Crystal, Space group, Case, Functional, Remark, Result
bare Ir(111), -, "band of the bend of CH bonded to two C and Co (mixed with the C-C stretch of CH bonded to two C and Co; the 3rd highest in wavenumber of 6 such; 2 modes per cell) at the reacting site after the step CoCp(CO)2 → Co(C5H5)(CO)* + CO*, 1.0 nm² cell", r2SCAN+rVV10, such values missed their lab check in r2SCAN+rVV10; the product may have lower forms, harmonic wavenumber of the band's lowest mode 1064 cm-1; harmonic wavenumber of the band's highest mode 1072 cm-1
β-Si3N4(0001) with 6.0 NH2/nm² and 6.0 NH/nm², -, "band of the scissor of NH2 bonded to Hf and Si (2 modes per cell) at the reacting site after the step N-H* + N-HfCl3* → (N)2HfCl2* + HCl (earlier: HfCl4 binds at N-H and loses Cl as HCl), lateral cell size 1.5 nm²", r2SCAN+rVV10, such values missed their lab check in r2SCAN+rVV10; the product may have lower forms, harmonic wavenumber (intensity-weighted mean) 1558 cm-1; harmonic wavenumber with D in place of H 1154 cm-1
O4 Sn1 Zn2, No. 91, point defect In_Sn, r2SCAN, -, Bader charge of the In atom (defect charge +1) 1.94 e; Bader charge of the In atom (defect charge -1) 1.95 e
insertion GeCl4(g) + SiHCl(g) → GeCl3SiHCl2(g), -, -, PW6B95-D3(BJ)//ωB97X-D3(BJ), the same calculation in ωB97M-V missed its lab check on activation energies, "activation enthalpy at 298 K (from separated reactants, singlet path) -7.5 kJ/mol"
gaseous Mo(OH)4, -, -, ωB97M-V//ωB97X-D3(BJ), -, ground-state spin multiplicity 3
"indium gallium oxide (amorphous, 3 In per 1 Ga)", -, "O atom (neighbours In at 2.03 Å (which has 4 O), In at 2.18 Å (5 O), In at 2.20 Å (5 O); 2.93 Å from the defect) at an O vacancy (charge +1; the missing O was bonded to 2 In and 1 Ga; nearest metals Ga at 1.7 Å, In at 2.3 Å, In at 2.4 Å, In at 3.1 Å and Ga at 3.5 Å)", r2SCAN, a learned potential made the glass; this form is never the stable one in HSE06, net s spin on the atom (in its PAW sphere) 0.004 electrons; net p spin on the atom (in its PAW sphere) 0.054 electrons
polar orthorhombic (Pca21) HfO2 with Be on 3.12% of the cation sites and compensating vacancies on 1.56% of the O sites, -, "(111) film at +2% biaxial strain, one quasi-random Hf31BeO63 cell, uniform polarization reversal with oxygen crossing the cation planes, through Pbcm", r2SCAN+rVV10, this method missed its lab check; real films switch at far lower fields, intrinsic coercive field from the path's steepest slope (forward) 19.7 MV/cm; intrinsic coercive field from the path's steepest slope (backward) 18.2 MV/cm
amorphous In-Ga-Zn oxide (In:Ga:Zn = 1:3:6), -, "Zn atom (bonded to 4 O; 2.81 Å from the defect) at an O vacancy holding one H (charge +1; as H on metal; the missing O was bonded to 4 Zn; nearest metals Zn at 1.8 Å, Zn at 2.1 Å, Zn at 2.7 Å, Zn at 2.8 Å and Ga at 3.5 Å)", r2SCAN, "not checked against measurements; a learned potential made the glass; without the cell's charged background, about 0.2 eV higher per unit of positive charge; with the core hole its sign may differ", initial-state Zn 1s binding-energy shift (relative to its element's mean in the defect-free film) 0.38 eV; initial-state Zn 1s binding-energy shift (relative to the same atom without the defect) 0.59 eV